DFT results

Calculations on the (001) surface of SnGe2Si [I-42d] (ending in half a plane of Ge over SnSi, from the bulk band edges) with r2SCAN yield an EA of 3.90 eV.

With HSE06, we obtain for the (110) orthorhombic Mg₃Nb₂O₈ surface [Cmce, No. 64] (terminated by O over a half layer of O and MgNbO, from the bulk band edges) an EA of 3.09 eV.

Calculations on the (111) monoclinic Y₂MnCrO₆ surface [P2₁/c, No. 14] (terminated by O over 2 O, O and O, from the bulk band edges) with HSE06 yield an EA of 3.69 eV.

With HSE06, we obtain for the (001) orthorhombic SrNdCuS₃ surface [Pnma, No. 62] (terminated by Sr over S, from the bulk band edges) (remark: 4f levels left out) an EA of 1.57 eV.